DFT results

MoSSe, sheet by DFT (PBE) (remark: doubtful) => work function Φ 5.1 eV